Computed values

In3Ca2As3 (P4mm), -0.5% uniaxial strain along [110] by DFT (PBEsol) => mean transverse strain 0.158 %
Ta5As6 (P63/mcm), on the lattice of Ta5P6 by DFT (PBE) => mean distance to the nearest neighbour 2.546 Å, mean distance from the As site to its 5 nearest neighbours 2.571 Å